Calculated properties

We ran HSE06 on the (10-10) surface of Ti2PtAl3 in P63/mmc (8.9 Å film) and found that its calculated energy band gap is 0.00 eV.
When a two-dimensional crystal of Cu$_2$HfSe$_3$ in P2$_1$/m (1 ML) is calculated with vdW-DF-C09, the calculated energy band gap is 0.49 eV.
We ran r2SCAN+SOC on the (10$\bar{1}$0) TiNb$_2$Mo$_4$Al surface in R$\bar{3}$m (thickness t = 6.5 Å) and found that its calculated energy band gap is 0.00 eV.
When the (110) surface of AuGeP2 in I-42d (5.9 Å film) is calculated with HSE06, the calculated energy band gap is 0.00 eV.
We ran SG4 on the (110) BeCd$_2$O$_3$ surface in Cmc2$_1$ (thickness t = 5.0 Å) and found that its calculated energy band gap is 1.27 eV.
When the (11$\bar{2}$0) CoNiCu$_3$ surface in R3m (thickness t = 7.4 Å) is calculated with HISS, the calculated energy band gap is 0.00 eV.
We ran r2SCAN on the (110) Zr$_5$In$_3$ surface in Fmmm (thickness t = 7.6 Å) and found that its calculated energy band gap is 0.00 eV.
When the (100) rhodium sesquioxide surface in Pbcn (thickness t = 14.5 Å) is calculated with HSE06, the calculated energy band gap is 2.17 eV. Experiment gives bulk Rh2O3 (I, R-3c) a band gap of 1.4 eV.
When TiMnRhGe in F$\bar{4}$3m is calculated with rev-vdW-DF2, the calculated energy band gap is 0.20 eV.
When the (110) MgY$_3$Pd$_2$CuAl$_2$ surface in Amm2 (thickness t = 3.8 Å) is calculated with HSEsol, the calculated energy band gap is 0.00 eV.
When hexagonal uranium sesquinitride is calculated with HSE06, the calculated energy band gap is 0.00 eV.
When a sheet of Hf3S5Te in P31m (2 layers) is calculated with r2SCAN, the calculated energy band gap is 1.15 eV.